First-principles data

β-Si3N4(0001) surface terminated with 6.0 Si-H and 6.0 NH groups per nm², reaction N-H* + Ru(dmbd)(CO)3 → N-Ru(CO)3(dmbd·H)* (Ru(dmbd)(CO)3 = tricarbonyl(2,3-dimethylbutadiene)ruthenium), simulation cell cross-section 1.50 nm² by ωB97M-V//r2SCAN+rVV10 (remark: r2SCAN+rVV10 missed its lab check on barriers; a lower path may exist) → activation barrier from the adsorbed state 3.33 eV, saddle-point energy relative to the isolated reactants 2.62 eV
Si0.5Ge0.5(100), with OH on each dimer's Si and H on its Ge, on alternate sides of the row, reaction Ge-H* + MoCl5 → Ge-MoCl4* + HCl at a full inhibitor layer of (dimethylamino)trimethylsilane (bound by SiMe3(NMe2) + H* → SiC3H9* + C2H7N; 3.3 per nm²), less one molecule per cell,, 1.22 nm² cell by HSE06-D3(BJ)//r2SCAN+rVV10 (remark: not checked against measurements; an electron may have moved between the precursor and the surface; from a constrained structure, not a true saddle; its electronic state is in doubt; one random arrangement of the alloy) → activation barrier from the adsorbed state 1.60 eV
(101) surface of α-cristobalite SiO2 at a coverage of 4.9 OCH3 nm⁻², reaction Ru(tmm)(CO)3 → Ru(tmm)(CO)2* + CO (Ru(tmm)(CO)3 = tricarbonyl(trimethylenemethane)ruthenium), simulation cell cross-section 1.63 nm² by optB88-vdW//r2SCAN+rVV10 (remark: r2SCAN+rVV10 missed its lab check on barriers) → activation barrier from the adsorbed state 1.75 eV, saddle-point energy relative to the isolated reactants 1.09 eV
OH-terminated amorphous Al2O3 (7.2 OH nm⁻²), reaction C8H11O2Si* + H2 → C8H12O2Si + H* at a full inhibitor layer of trimethoxy(phenyl)silane (bound by SiPh(OMe)3 + H* → SiC8H11O2* + CH4O; 1.8 per nm²), simulation cell cross-section 1.11 nm² by optB88-vdW//r2SCAN+rVV10 (remark: r2SCAN+rVV10 missed its lab check on layers' densities and losses; a higher saddle may lie on the way; one patch of a glass that a learned potential made; the slab has a lower form) → activation barrier from the adsorbed state 2.12 eV, saddle-point energy relative to the isolated reactants 2.00 eV
bare TaN(100), cubic phase, distorted, reaction C4H12NSi* → CH3* + C3H9NSi* at a full inhibitor layer of bis(dimethylamino)dimethylsilane (bound by SiMe2(NMe2)2 → SiC4H12N* + C2H6N*; 1.3 per nm²), simulation cell cross-section 1.54 nm² by RPBE//r2SCAN+rVV10 (remark: r2SCAN+rVV10 missed its lab check on layers' densities and losses; a structure isn't fully relaxed; its electronic state is in doubt; the ideal slab's distortion is peculiar to this cell) → kinetic barrier 1.67 eV
Ge(100)-p(2×2) (bare surface, buckled dimers), reaction Si3H8 → SiH2(SiH3)* + SiH3*, simulation cell cross-section 1.28 nm² by rev-vdW-DF2//r2SCAN+rVV10 (remark: r2SCAN+rVV10 missed its lab check on barriers; a lower path may exist) → activation barrier from the adsorbed state 0.87 eV, saddle-point energy relative to the isolated reactants 0.28 eV
amorphous MoO3 with 4.1 OH per nm² (a model of molybdenum's native oxide), carrying the product of O-H* + Ru(C6H6)(chd) → O-Ru(C6H6)(chd·H)*, reaction Ru(C6H6)(chd·H)* + H2 → Ru(chd·H)(H2)* + C6H6, simulation cell cross-section 1.46 nm² by HSE06-D3(BJ)//r2SCAN+rVV10 (remark: not checked against measurements; a lower path may exist; from a constrained structure, not a true saddle; its electronic state is in doubt; one patch of a glass that a learned potential made; the precursor's own reaction is doubtful) → activation barrier from the adsorbed state 1.64 eV, saddle-point energy relative to the isolated reactants 1.47 eV
clean C54-TiSi2(001), reaction C5H13O2Si* + H2O → C5H14O3Si + H* at a full inhibitor layer of trimethoxy(propyl)silane (bound by Si(nPr)(OMe)3 → SiC5H13O2* + CH3O*; 1.3 per nm²), simulation cell cross-section 1.57 nm² by rev-vdW-DF2//r2SCAN+rVV10 (remark: r2SCAN+rVV10 missed its lab check on layers' densities and losses; a higher saddle may lie on the way; other bonds change too; the slab has a lower form) → activation barrier from the adsorbed state 0.93 eV, saddle-point energy relative to the isolated reactants 0.13 eV
clean (100) surface of TiN, reaction [C4H6O2]H* + RuO4 → [C4H6O2]ORuO2(OH)* at a full inhibitor layer of butanoic acid (bound by nPrCOOH → C4H7O2* + ½ H2; 5.6 per nm²), simulation cell cross-section 1.78 nm² by optB88-vdW//r2SCAN+rVV10 (remark: not checked against measurements; an unconfirmed saddle; the adsorbed precursor is ionized, so this holds only at about one per cell) → activation barrier from the adsorbed state 1.48 eV
OH-terminated amorphous HfO2 (6.7 OH nm⁻²), reaction O-H* + Si2H6 → O-SiH2(SiH3)* + H2, simulation cell cross-section 1.19 nm² by ωB97M-V//r2SCAN+rVV10 (remark: r2SCAN+rVV10 missed its lab check on barriers; one patch of a glass that a learned potential made) → activation barrier from the adsorbed state 1.05 eV, saddle-point energy relative to the isolated reactants 0.38 eV
bare Cu(111) surface, reaction Mo(C6H6)2 → Mo(C6H6)* + C6H6*, simulation cell cross-section 0.88 nm² by RPBE//r2SCAN+rVV10 (remark: r2SCAN+rVV10 missed its lab check on barriers; a lower path may exist; crowded by its periodic images) → activation barrier from the adsorbed state 3.07 eV
OH-terminated hexagonal La2O3(0001) at a coverage of 10.0 OH nm⁻², reaction O-H* + Ru(EtCp)2 → O-Ru(EtCp)* + EtCpH (Ru(EtCp)2 = bis(ethylcyclopentadienyl)ruthenium) at a full inhibitor layer of butanethiol (bound by BuSH + OH* → C4H9S* + H2O; 5.8 per nm²), simulation cell cross-section 1.20 nm² by HSE06-D3(BJ)//r2SCAN+rVV10 (remark: not checked against measurements; crowded by its periodic images; from a constrained structure, not a true saddle; the slab has a lower form; the surface has many forms, and lower ones may exist) → activation barrier from the adsorbed state 12.70 eV
H-terminated 4H-SiC(0001) (one H per surface Si atom), reaction Si-H* + Hf(NEtMe)4 → Si-NEtMe* + HfH(NEtMe)3 (Hf(NEtMe)4 = tetrakis(ethylmethylamido)hafnium), simulation cell cross-section 1.56 nm² by rev-vdW-DF2//r2SCAN+rVV10 (remark: r2SCAN+rVV10 missed its lab check on barriers; a lower path may exist; on the hexagonally stacked one of this polytype's two terraces) → activation barrier from the adsorbed state 2.63 eV, saddle-point energy relative to the isolated reactants 2.00 eV
bare Pt(111) surface, reaction C4H7O* + H2O → butanal + OH* at a full inhibitor layer of butanal (bound by butanal → C4H7O* + ½ H2; 5.4 per nm²), simulation cell cross-section 1.67 nm² by r2SCAN+rVV10 (remark: this method missed its lab check on layers' densities and losses) → activation barrier from the adsorbed state 1.63 eV, saddle-point energy relative to the isolated reactants 1.39 eV, reaction energy from the separated reactants to the adsorbed products 0.84 eV
bare Ru(0001) surface, reaction C2H5S* + H2 → C2H6S + H* at a full inhibitor layer of diethyl sulfide (bound by Et2S → C2H5S* + C2H5*; 2.5 per nm²), simulation cell cross-section 1.57 nm² by rev-vdW-DF2//r2SCAN+rVV10 (remark: r2SCAN+rVV10 missed its lab check on layers' densities and losses; a bond of the adsorbed molecule is much longer than in the gas; the reference surface relaxed to a lower form) → activation barrier from the adsorbed state 1.27 eV
hydroxylated m-ZrO2(-111) slab carrying 4.5 bridging OH per nm², reaction Ru(acac)2(CO)2 → RuC12H14O6* (in which its C bonds to the surface's O; Ru(acac)2(CO)2 = bis(acetylacetonato)dicarbonylruthenium), simulation cell cross-section 1.33 nm² by rev-vdW-DF2//r2SCAN+rVV10 (remark: r2SCAN+rVV10 missed its lab check on barriers; crowded by its periodic images; includes a rearrangement of the surface; the adsorbed molecule has a nearly broken bond; the saddle may be that of another motion) → activation barrier from the adsorbed state 2.71 eV
OH-covered wurtzite CoO(0001) (5.7 bridging OH/nm²) as a model for the native oxide on Co, reaction MoCl5 → MoCl4* + Cl* at a full inhibitor layer of 3-hexyne (bound by hexyne + H* → C6H11*; 2.8 per nm²), simulation cell cross-section 1.40 nm² by HSE06-D3(BJ)//r2SCAN+rVV10 (remark: not checked against measurements; from a constrained structure, not a true saddle; its electronic state is in doubt; the adsorbed precursor is ionized, so this holds only at about one per cell) → activation barrier from the adsorbed state 1.29 eV
hydrogen-terminated silicon (110) surface with one H atom on each topmost Si, reaction Ru(tmm)(CO)3 → Ru(tmm)(CO)2* + CO (Ru(tmm)(CO)3 = tricarbonyl(trimethylenemethane)ruthenium), simulation cell cross-section 1.25 nm² by optB88-vdW//r2SCAN+rVV10 (remark: r2SCAN+rVV10 missed its lab check on barriers) → activation barrier from the adsorbed state 1.70 eV, saddle-point energy relative to the isolated reactants 1.20 eV
amorphous RuO2 film on Ru(0001) bearing 3.8 OH/nm² (model of the native oxide on Ru), reaction O-H* + hexyne → O-(hexyne·H)* (hexyne = 3-hexyne), simulation cell cross-section 1.57 nm² by optB88-vdW//r2SCAN+rVV10 (remark: r2SCAN+rVV10 missed its lab check on barriers; a structure isn't fully relaxed; its electronic state is in doubt; one patch of a glass that a learned potential made; other bonds change too; the path was followed in a higher electronic state) → activation barrier from the adsorbed state 1.60 eV, saddle-point energy relative to the isolated reactants 0.37 eV, largest on-path barrier, referenced to a local minimum along the path 1.64 eV
native oxide of tungsten, modeled as amorphous WO3 with 4.1 OH per nm², reaction C5H13O3Si* + H2O → C5H14O3Si + OH* at a full inhibitor layer of trimethoxy(propyl)silane (bound by Si(nPr)(OMe)3 + H* → SiC5H13O2* + CH4O; 2.0 per nm²), simulation cell cross-section 1.46 nm² by r2SCAN+rVV10 (remark: this method missed its lab check on layers' densities and losses; a higher saddle may lie on the way; one patch of a glass that a learned potential made) → activation barrier from the adsorbed state 1.41 eV, saddle-point energy relative to the isolated reactants 1.04 eV
bare Rh(111) surface, reaction [C6H5N]H* + Ru(EtCp)2 → [C6H5N]Ru(EtCp)* + EtCpH (Ru(EtCp)2 = bis(ethylcyclopentadienyl)ruthenium) at a full inhibitor layer of aniline (bound by aniline → C6H6N* + ½ H2; 3.0 per nm²), simulation cell cross-section 0.99 nm² by r2SCAN+rVV10 (remark: not checked against measurements; crowded by its periodic images; r2SCAN+rVV10's magnetism here may be an artefact) → activation barrier from the adsorbed state 2.78 eV
clean (100) surface of TiC, reaction HfCp(NMe2)3 → C11H22HfN3* + H* (by C-H scission; HfCp(NMe2)3 = (cyclopentadienyl)tris(dimethylamido)hafnium), simulation cell cross-section 1.21 nm² by RPBE//r2SCAN+rVV10 (remark: r2SCAN+rVV10 missed its lab check on barriers) → activation barrier from the adsorbed state 0.83 eV, saddle-point energy relative to the isolated reactants 2.60 eV
clean (010) surface of orthorhombic NiSi (Pnma, b < a and b < c), reaction MoCl5 → MoCl4* + Cl* at a full inhibitor layer of butanethiol (bound by BuSH → C4H9S* + H*; 4.4 per nm²), simulation cell cross-section 1.13 nm² by optB88-vdW//r2SCAN+rVV10 (remark: not checked against measurements; the adsorbed precursor is ionized, so this holds only at about one per cell; the slab has a lower form) → activation barrier from the adsorbed state 1.67 eV